{"compound": "Sn2Ge2RuP4", "space_group": "P1, #1", "method": "MS-PBEl", "remark": "doubtful: it includes the strain energy of another functional's geometry", "ΔE_mix vs. P1 Ge4RuP4 and P1 Sn4RuP4 [meV per atom]": 41.89}